Calculated properties

AlVNb6 (Pm-3); DFT-PBEsol; incompressibility: 180 GPa
HfTa2Si6 (C222); TPSS; electronic DOS in a window of about ±0.2 eV centered on the Fermi energy: 0.211 states/eV per atom
Al3Ga5P5As3 (P3m1); DFT-r2SCAN (remark: doubtful); lattice contribution to the c-axis thermal conductivity at room temperature: 24.10 W/mK
GaNb (Cmcm), under biaxial strain of -1.5% in the (010) plane; DFT (LDA); mean atomic volume: 15.5 Å³ per atom
W2MoTi3Ge2Si (Amm2); DFT-r2SCAN; mean interatomic distance between tungsten and its 4 nearest neighbouring atoms: 2.541 Å
In2Ir2Sr (I4/mmm); DFT-r2SCAN; incompressibility: 108 GPa
Zn4LuCa (F-43m); DFT-HSE06; electronic DOS in a window of about ±0.2 eV centered on the Fermi energy: 0.327 states/eV per atom
Ti2CN4 (P-3m1); DFT-PBEsol; total (electronic + ionic) dielectric constant: 29.9